TaMnNiRh [I-4m2], -0.75% uniaxial strain along [001] by HSE06 (remark: doubtful: it relaxed to a cell whose proportions differ from the given one's by over 8%) -> near-Fermi-level density of states (DOS, window half-width ≈ 0.4 eV) 0.361 states/eV per atom, largest atomic spin magnetic moment 4.259 μ_B, strain energy per atom 0.517 meV atom⁻¹, σ (uniaxial, tension positive) -1.404 GPa